First-principles data

HSE06 gives near-interfacial V_O defect with one H atom added, a-Al$_2$O$_3$ on a-InGa$_3$Zn$_2$O$_8$ (within non-crystalline InGa$_3$Zn$_2$O$_8$, 2.6 Å from interface no. 1) (remark: one site in one model; shallow levels aren't counted; the passivant doesn't stay bonded at the defect; includes a wider rearrangement of the stack) a stable charge with the Fermi level at the VBM of amorphous InGa3Zn2O8 of 3 e and a stable charge with the Fermi level at the CBM of amorphous InGa3Zn2O8 of 1 e. HISS predicts that O-deficient site (V_O) with 2 H added, close to the a-HfO$_2$/a-InGa$_3$Zn$_2$O$_8$ interface (within non-crystalline HfO$_2$, 1.0 Å from interface no. 1) (remark: one site in one model; shallow levels aren't counted; the passivant doesn't stay bonded at the defect; includes a wider rearrangement of the stack) has a stable charge with the Fermi level at the VBM of amorphous InGa3Zn2O8 of 4 e and a stable charge with the Fermi level at the CBM of amorphous InGa3Zn2O8 of 2 e.